Computed values

The (311) surface plane of thorium (Fm3̄m, No. 225) was studied in r2SCAN meta-GGA, where its E_vac − EF equals 3.3 eV. In experiments on Th (Fm-3m), the work function is 3.4 eV (value at 0 K).
Within r²SCAN+D4, the (201̄) surface plane of Ta₂ScS₆ (C2/m, No. 12) is found to have an E_vac − EF of 5.4 eV.
Within r2SCAN meta-GGA, the (010) surface plane of η′-Sn₅Cu₆ is found to have an E_vac − EF of 4.4 eV.
The (213̄0) surface plane of MoW₆ (R3̄, No. 148) was studied in r2SCAN meta-GGA, where its E_vac − EF equals 4.3 eV.
Within r2SCAN meta-GGA, the (111) surface plane of Fe₆GeSi (P4/mmm, No. 123) is found to have an E_vac − EF of 4.3 eV.
Within r2SCAN meta-GGA, the (101̄2) surface plane of Zr₃CN₂ (P3̄m1, No. 164) is found to have an E_vac − EF of 2.5 eV.
The (116) surface plane of AlGa₂Ti₄Ge₅ (I4̄m2, No. 119) was studied in r2SCAN meta-GGA, where its E_vac − EF equals 4.3 eV.
The (011) surface of Ca3Ag3Zn8 (Immm) was studied in r²SCAN+rVV10, where its E_vac − EF equals 3.7 eV.
The (211) surface plane of SnZr₂ (I4/mcm, No. 140) was studied in r²SCAN+rVV10, where its E_vac − EF equals 4.2 eV.
Within r2SCAN meta-GGA, the (110) surface plane of Ni₃La₃Si₇ (Amm2, No. 38) (spin-restricted) is found to have an E_vac − EF of 3.7 eV.
The (110) surface of Eu2VO4 (I4/mmm) was studied in r2SCAN meta-GGA, where its E_vac − EF equals 3.2 eV.
Within r2SCAN meta-GGA, the (221) surface of Ti6ZnGa (Pm-3) is found to have an E_vac − EF of 3.6 eV.
Within DFT (PBEsol), the (312) surface plane of AuRhNb₆ (Pm3̄, No. 200) is found to have an E_vac − EF of 4.0 eV.
Within r2SCAN meta-GGA, the (201̄) surface plane of CoSc₂Ge₂ (C2/m, No. 12) is found to have an E_vac − EF of 3.3 eV.
The (130) surface plane of Pt₂ScSi (Cmcm, No. 63) was studied in r2SCAN meta-GGA, where its E_vac − EF equals 4.4 eV.
Within r2SCAN meta-GGA, the (0001) surface plane of Hf₆CN (P3̄1c, No. 163) is found to have an E_vac − EF of 4.5 eV.
Within r2SCAN meta-GGA, the (221) surface plane of W₃Ti (Fm3̄m, No. 225) is found to have an E_vac − EF of 4.2 eV.
The (170) surface plane of Ga₂CoMg (Cmcm, No. 63) (spin-restricted) was studied in r2SCAN meta-GGA, where its E_vac − EF equals 3.7 eV.
The (105) surface plane of InZn₄Tb₅ (P4/mmm, No. 123) was studied in r2SCAN meta-GGA, where its E_vac − EF equals 3.6 eV.
The (103) surface plane of RhMn₂Ti₃ (P4/mmm, No. 123) was studied in r2SCAN meta-GGA, where its E_vac − EF equals 4.4 eV.
Within r2SCAN meta-GGA, the (112̄2) surface plane of Co₃W (P6̄m2, No. 187) is found to have an E_vac − EF of 4.1 eV.
Within r2SCAN meta-GGA, the (212) surface plane of AlZn₂Hf (P4/mmm, No. 123) is found to have an E_vac − EF of 4.0 eV.
Within r2SCAN meta-GGA, the (303̄1) surface plane of Ti₂Zr (P6/mmm, No. 191) is found to have an E_vac − EF of 3.2 eV.
The (130) surface plane of Hf₃CSb (Cmcm, No. 63) was studied in r2SCAN meta-GGA, where its E_vac − EF equals 3.9 eV.
The (11-21) surface of Ti3NbAl2 (P-3m1) was studied in r2SCAN meta-GGA, where its E_vac − EF equals 3.9 eV.
The (121) surface of Ta4W (I4/m) was studied in r2SCAN meta-GGA, where its E_vac − EF equals 4.8 eV.
The (001) surface plane of Pd₂Nb (Immm, No. 71) was studied in r2SCAN meta-GGA, where its E_vac − EF equals 4.7 eV.
Within r2SCAN meta-GGA, the (114) surface plane of Ga₁₂HfY₃ (P4/mmm, No. 123) is found to have an E_vac − EF of 4.0 eV.
The (101̄0) surface plane of Mo₃RbTe₃ (P6₃/m, No. 176) was studied in r²SCAN+rVV10, where its E_vac − EF equals 3.0 eV.
Within r2SCAN meta-GGA, the (311̄) surface plane of Cr₂Ti₂C₃ (C2/m, No. 12) is found to have an E_vac − EF of 4.0 eV.
The (110) surface plane of Nb₂ScO₆ (P4₂/mnm, No. 136) was studied in r2SCAN meta-GGA, where its E_vac − EF equals 4.5 eV.
The (010) surface plane of TcTi₃ (Immm, No. 71) was studied in r2SCAN meta-GGA, where its E_vac − EF equals 4.5 eV.